[transition-state theory on optB88-vdW//r²SCAN+rVV10] non-crystalline Si₃N₄ with 4.3 surface NH₂ and 4.3 surface NH per square nanometer, reaction [C2F3O2]* + Ru(EtCp)2 → EtCp* + [C2F3O2]Ru(EtCp) (Ru(EtCp)2 = bis(ethylcyclopentadienyl)ruthenium) at a full inhibitor layer of CF3COOH (bound by CF3COOH + NH2* → C2O2F3* + NH3; 3.4 per nm²), A = 1.16 nm², P = 10 Pa (remark: not checked against measurements; a structure isn't fully relaxed; from a constrained structure, not a true saddle; its edge-sharing tetrahedra may be unusually reactive; one patch of a glass that a learned potential made; other bonds change too; the final products' energy is unknown; the slab has a lower form; with estimated vibrations): log10 of the net rate per site in s⁻¹ at 150 °C, ignoring competing reactions = -57.3, log10 of the net rate per site in s⁻¹ at 250 °C, ignoring competing reactions = -46.6, log10 of the net rate per site in s⁻¹ at 350 °C, ignoring competing reactions = -39.4